Formula & Symmetry & Case & Method & Remark & Result \\
\hline
monoclinic HfO2 & P21/c & Si on Hf's site next to interstitial O, charge +1, spin 1/2, about C1 symmetry, nucleus: O with 1 O at 1.32 Å, 1 Si at 1.83 Å and 1 Hf at 2.68 Å, part of the defect and with the most spin & PBEsol on HSE06 geometries & the sign means little, as η is near 1 & ¹⁷O quadrupolar coupling constant CQ 10.6 MHz \\
Ge-doped antipolar orthorhombic Pbca ZrO₂ with 6.25% of the cation sites occupied by Ge & - & εxx = εyy = -1% referred to the polar phase's (001) plane, this phase's own lowest-energy orientation, one SQS realization, Zr₃₀Ge₂O₆₄ & r2SCAN+rVV10 & - & Q_Bader(Ge), mean 2.50 e; Q_Bader(Zr), mean 2.69 e; Q_Bader(O), mean -1.34 e \\
the reaction RuO(Cp)* → Ru(Cp)* + O* on Ru(10-11) & - & - & rev-vdW-DF2 & this method missed its lab check & barrier height from the adsorbed reactant to the transition state 0.15 eV \\
reaction MoO2Cl2(g) + 3 SiH4(g) → Mo(s) + SiCl2(g) + 2 SiH3OH(g) + 2 H2(g) & - & - & ωB97M(2) with measured sublimation enthalpies & the same calculation in ωB97M-V missed its lab check & enthalpy of reaction at 298 K -1.62 eV \\
m-zirconium dioxide & - & C at an interstitial site, charge +4, C1 symmetry, atom: the defect's C, with 3 O and 3 Zr as neighbours & r²SCAN & the structure may be metastable in r2SCAN & on-site force constant along the stiffest axis (all other atoms fixed) 76.8 eV/Å²; intermediate principal value of the onsite force-constant tensor Φii (all other atoms clamped) 66.2 eV/Å²; smallest eigenvalue of the on-site force-constant matrix with all other atoms held fixed 24.9 eV/Å² \\
interstitial La in organosilicate glass (SiCOH) with a CH3/Si ratio of 2/3 & - & charge +2, Fermi level at the gap centre, ⟨lowest-energy site⟩ averaged over the simulation cells & r2SCAN+rVV10 on r2SCAN geometries & not checked against measurements; the glass is a bond-switching model & solution energy referenced to bulk La 0.18 eV; incorporation energy relative to an isolated La atom -4.04 eV \\
Si dangling bond with one back bond each to Ge, O and Si near the SiO₂/Si₀.₅Ge₀.₅(001) interface (Si₀.₅Ge₀.₅ strained to Si) & - & 0.7 Å into the Si0.5Ge0.5 from interface 2, total charge 0, reaction: Si• + H2O → Si-OH + H & LC-ωPBE & one path at one site in one model; the released atom ends up bonded, not free; not checked against measurements & activation barrier in the forward direction 0.11 eV; reverse reaction barrier 0.93 eV; reaction energy, ΔE -0.82 eV \\
thermal ALD of iridium films on Ir(111) from IrCl(CO)₃, with (CH₃)₂NNH₂ as the second reactant & - & doses: 10 Pa for 2 s then 100 Pa for 10 s, with 5 s purges & a mean-field microkinetic model on r2SCAN+rVV10//rev-vdW-DF2 (worse than guessing on published processes) & this model missed its lab check; the model has no sink for the precursor's carbon, so any that stays limits growth & lower limit of the ALD temperature window (scanned from 50 to 400 °C) 250 °C \\
uncharged aqueous species [SbCl₂(OH)(H₂O)] & - & disphenoidal, singlet & B3LYP-D4/C-PCM with 12 explicit outer waters & - & mean bond length ⟨Sb–Cl⟩ 2.526 Å; average Sb–OH bond length 2.000 Å; ⟨r(Sb–OH2)⟩ 2.388 Å; hydrogen-bond number NHB (donor: solute, acceptor: outer waters) 3; number of H-bonds accepted from outer-shell waters 4 \\
conversion of surface-bound cyclo[C(CCHO)CCHCHCH] to cyclo[C(CCO)CCHCHCH] by O adatoms, with OH* as co-product, on Rh(211) & - & - & harmonic transition-state theory on rev-vdW-DF2 & this method missed its lab check on barriers & log10 of the forward rate coefficient in s⁻¹ per surface site at 200 °C, for unit coverages of the reactants 0.5; log10 of the forward rate coefficient in s⁻¹ per surface site at 300 °C, for unit coverages of the reactants 2.8; log10 of the forward rate coefficient in s⁻¹ per surface site at 400 °C, for unit coverages of the reactants 4.3; 300 °C reverse rate constant per site at unit coverages, log10(k/s⁻¹) 0.2 \\
Ir_3 on clean TiC(100) & - & most stable horizontal arrangement & r2SCAN+rVV10 & - & min. d(Ir–Ir), intracluster 2.51 Å; shortest bond length to surface C 1.86 Å; Bader net charge on the supported cluster (positive = electron-deficient) -0.95 e; Hirshfeld-partitioned net spin moment on the supported cluster 0.0 μB; cluster–substrate binding energy excluding the relaxation of the detached cluster (positive = bound) 11.17 eV \\
hydroxylated α-cristobalite SiO₂(101) (single silanols, 4.9 OH/nm²) & - & I atom (in H2HfI2N; bonded to Hf; one of 2 alike) of the adsorbed product of the step O-HfI3* + NH3 → O-HfI2(NH2)* + HI (earlier: HfI4 binds at O-H and loses I as HI), at a coverage of 0.61/nm² & r2SCAN+rVV10 & the product may have lower forms & d_I-Hf 2.72 Å; perpendicular height above the outermost heavy atom of the adsorbate-free substrate 3.0 Å \\
α-aluminum oxide & - & Se on the O site, spin-polarized, total moment 1 μB at charge state +3 and 0 μB at charge state +2, not the lowest-energy structure but a metastable one at charge state +3 & HSE06 & one charge is never the lowest (negative U); such barriers missed their lab check, and real ones can be far lower & classical thermal barrier for hole capture from the 1D configuration-coordinate model, starting charge state +2 0.00 eV; Marcus barrier for hole capture in charge state +2 0.01 eV \\
one Sb atom on free-standing monolayer 1H-WSe2 with one W vacancy & - & at the transition state for passing through & r2SCAN+rVV10 & - & z − z_mid, with z_mid the mid-plane of the sheet 1.76 Å; QTAIM charge of Sb 0.73 e; m_Hirshfeld(Sb) 0.60 μB; total spin magnetic moment 1 μB; nearest-neighbour Sb–Se distance 2.53 Å; energy penalty for distorting the sheet 1.64 eV \\
dissociative electron ionisation of isolated SbBr₂(NH₂) (products: SbBr₂, NH₂⁺, 2 e⁻) & - & - & r2SCAN-D4//ωB97X-D3(BJ) & not checked against measurements & thermodynamic threshold energy at 0 K 13.71 eV \\
beta-gallium(III) oxide & C2/m, #12 & Li at an interstitial site & HSE06 & a lower state may be missing; this method missed its lab check & most positive thermodynamically stable charge state 1 e; lower limit of the stable charge states 0.00 e \\
amorphous In-Ga-Zn oxide (In:Ga:Zn = 4:2:3) & - & In atom (bonded to 5 O at 2.06 to 2.26 Å), defect-free, quenched sample 3 & HSE06 on r2SCAN geometries & such values missed their lab check, which had only other elements; a learned potential made the glass & indium-115 quadrupolar coupling C_Q -220 MHz \\
gaseous AlH(nPr) & - & name: hydrido(propyl)aluminium & ωB97M-V//ωB97X-D3(BJ) & not checked against measurements & ionisation energy (vertical) 7.02 eV; VEA 0.63 eV; EA (adiabatic) 1.05 eV; vertical photodetachment energy of the anion 1.30 eV \\
isolated Fe⁰–Au⁰ atom pair & - & lowest-energy spin-unrestricted solution found & scalar-relativistic ωB97M-V & unlike r2SCAN's & number of unpaired electrons (nα − nβ) at r = 1.5 Å 3 \\
low-density amorphous structure of InGaZnO₄ at 5.24 grams per cubic centimetre & - & Ga atom (neighbours O at 1.79, 1.81 and 1.85 Å; H at 1.69 Å; nearest metal Ga at 3.02 Å; 1.69 Å from the defect) at an O vacancy holding one H (charge -1; as H on metal; the missing O was bonded to 2 Ga and 1 Zn; nearest metals Ga at 1.7 Å, Ga at 1.8 Å, Zn at 3.1 Å, Zn at 3.3 Å and In at 3.4 Å) & r²SCAN & not checked against measurements; a learned potential made the glass; metals trap two of the electrons, and in HSE06 such forms are almost never as stable as charge +1; without the cell's charged background, about 0.2 eV higher per unit of positive charge; with the core hole its sign may differ & Ga 1s binding energy shift in the initial-state approximation, relative to the Ga mean in the pristine film 0.20 eV; Ga 1s binding energy shift in the initial-state approximation, relative to the same atom without the defect 0.35 eV \\
fluorine incorporated in place of oxygen in an amorphous oxide of In, Ga and Zn in the atomic ratio 5:1:3 & - & nearest neighbors of the original O atom: Zn (1.99 Å), In (2.08 Å), Zn (2.12 Å), In (2.19 Å), EF = EC, vs. ½F₂ and ½O₂ & DD-PBE0 & a learned potential made the glass; not checked against measurements; one site in one model; may include the glass's own relaxation & defect formation energy E^f[X^q] for q = +1 -0.72 eV; defect formation energy E^f[X^q] for q = -1 0.28 eV \\
Si(100)-(2×1), with one F on each dimer atom & - & one impact of a neutral 5 eV H atom, incident along the normal, on a line that passes 1.31 Å from Si 2.5 Å below the top and 0.63 Å from Si 3.9 Å below the top, slab at 0 K, at the moment of the greatest force on the projectile & r²SCAN & not checked against measurements; one trajectory, not a mean & potential energy V (zero for the slab at rest with the projectile far away) 4.34 eV \\
amorphous Ga-Zn mixed oxide with a molar Ga-to-Zn ratio of 1:5 & - & O atom (bonded to 4 Zn; 3.39 Å from the defect) at interstitial H (charge -1; as a hydroxyl; nearest metals Zn at 2.4 Å, Zn at 2.4 Å, Zn at 2.6 Å, Zn at 2.6 Å and Zn at 2.7 Å) & LAK on r2SCAN geometries & such values missed their lab check; a learned potential made the glass; metals trap two of the electrons, and in HSE06 such forms are almost never as stable as charge +1; includes a lasting rearrangement of the glass & electric quadrupole coupling constant C_Q of the O-17 nucleus 4.12 MHz \\
gas-phase dissociative ionization e⁻ + ZrCpBr2 → ZrBr2 + Cp⁺ + 2 e⁻ & - & - & B2GP-PLYP-D3(BJ)//ωB97X-D3(BJ) & not checked against measurements & thermodynamic threshold energy at 0 K 13.14 eV \\
EtCOOH adsorbed on bare Cu2O(111) & - & intact molecule, surface coverage 0.81 nm^-2 & r2SCAN+rVV10 & - & net Bader charge of the adsorbate 0.02 e; change in vacuum level on adsorption -0.65 eV \\
Ru on Ta's site in amorphous Ni50Ta50 & - & mean over sites & r²SCAN & this method missed its lab check; a learned potential made the glass; only 2 sites gave a value; sites were chosen for an easy hop of the host's atom & vacancy-hop activation energy relative to Ta self-diffusion (migration barrier difference minus binding energy) 1.06 eV \\
Ir(acac)(CO) adsorbed on Si-terminated IrSi(011) (axes b < a < c) & - & acac: acetylacetonate & rev-vdW-DF2 & this method missed its lab check & formation energy relative to Ir(s), CH₄(g), H₂O(g) and H₂(g) 4.74 eV \\
clean GaN(000-1)-2×2 with Ga adatoms & - & reaction AlCl3(g) → AlCl2* + Cl* (dissociative adsorption; AlCl2 goes to the N rest atom and Cl to the Ga adatom) at an adatom and the nearest rest atom (bare Ga and bare N), 1.05 nm² cell & HSE06-D3(BJ)//r2SCAN+rVV10 & not checked against measurements & adsorption energy of the reactant before it reacts (negative values mean binding) -4.94 eV; energy of reaction, from isolated reactants to product -5.54 eV \\
NbNiTe₅ & Cmcm, #63 & r2SCAN-relaxed structure, a < b < c & LAK & without dispersion, so weakly bound layers or chains may lie too far apart & ballistic-limit conductance per cross-sectional area, current crossing the (001) plane 0.199 ×10¹⁵ S/m²; ballistic-limit conductance per cross-sectional area, current crossing the (100) plane 0.283 ×10¹⁵ S/m²; ballistic-limit conductance per cross-sectional area, current crossing the (010) plane 0.0646 ×10¹⁵ S/m²; ballistic-limit conductance per cross-sectional area, current crossing the (110) plane 0.274 ×10¹⁵ S/m²; ballistic-limit conductance per cross-sectional area, current crossing the (101) plane 0.279 ×10¹⁵ S/m²; ballistic-limit conductance per cross-sectional area, current crossing the (011) plane 0.142 ×10¹⁵ S/m² \\
rock-salt AlN doped with 33.3 at.% Sc (cation basis) & - & no applied stress, one SQS realization with cell contents Al₃₂Sc₁₆N₄₈ & LDA & the same calculation in r2SCAN+rVV10 missed its lab check & total energy relative to the wurtzite structure -44.8 meV per formula unit \\
rearranged amorphous Si₃N₄ with NH₂ and NH groups & - & one impact of a neutral 5 eV H atom, target at 0 K, bombarded at normal incidence, line of incidence 1.12 Å from N (4.2 Å below the surface) and 0.41 Å from Si (5.2 Å below), depth zero at the highest host atom, negative on the vacuum side & r2SCAN molecular dynamics & one trajectory, not a mean; a learned potential made the glass & projectile depth in the 0.3 fs snapshot -0.89 Å; projectile depth in the 2.3 fs snapshot -0.26 Å; projectile depth in the 4.4 fs snapshot 0.37 Å; projectile depth in the 6.4 fs snapshot 1.00 Å; projectile depth in the 8.4 fs snapshot 1.63 Å; projectile depth in the 10.4 fs snapshot 2.26 Å \\
RuAl & Pm-3m & under a constant hydrostatic tension of 2 GPa, in shear on (110) along [001], other stresses relaxed, stress and strain counted from the hydrostatic state & r²SCAN & not checked against measurements; run without spin, though a magnetic state lies lower at the highest stress; in r2SCAN an instability sets in before the peak & ideal shear strength (first maximum of the true stress) 18.2 GPa; engineering shear strain at peak shear stress 22.7 % \\